[PET-OMat-S (machine-learned potential)] Pb2TiTaO6 [P4/mmm]: bulk modulus = 172 GPa
[r²SCAN+rVV10] HfRuI₆ [P3̄1m]: bulk modulus = 14 GPa
[PET-OMat-S (machine-learned potential)] KTlBiH [P3m1], on the lattice of KInBiH: bulk modulus = 18 GPa
[PET-OMAD-S (machine-learned potential)] LiNbOsSn [F4̄3m]: bulk modulus = 167 GPa
[SevenNet-l3i5 (machine-learned potential)] WCo₂Ni [I4̄m2]: bulk modulus = 272 GPa
[MACE-MPA-0 (machine-learned potential)] FeGa₂ [P4/mmm] (remark: not the ground state): bulk modulus = 115 GPa
[MACE-MPA-0 (machine-learned potential)] CdHgSe2 [P4/mmm], on the lattice of CdHgS2: bulk modulus = 108 GPa
[PBEsol] CrPt₄Zn [P4/mmm] (remark: not the ground state): bulk modulus = 257 GPa